compound  space group  method  net magnetic moment [μB/atom]
ThSbN  I4_1/amd  r²SCAN  0.04
Ti3P  Pm-3n  r²SCAN  0.00